Simulation summary

With r²SCAN, we obtain for LiAgPd2F6 (R3) a me* in the ab plane of 4.9 m0 and an effective electron mass in the c direction of 3.0 m0.

With r²SCAN, we obtain for CsNaN2O6 (C2/c, #15) an electron effective mass along an axis tilted 3 degrees from [101] of 3.8 m0, an electron effective mass me* along the b direction of 4.5 m0 and an electron effective mass along an axis tilted 11 degrees from [10−1] of 13 m0.